monoclinic Ba₄P₂IBr in P2/m | DFT (PBEsol) | lowest Γ-point phonon frequency excluding acoustic modes (imaginary reported as negative): 46.80 cm^-1
Pt6AgSb in Fm-3m | DFT (PBEsol) | lowest Γ-point phonon frequency excluding acoustic modes (imaginary reported as negative): 31.03 cm^-1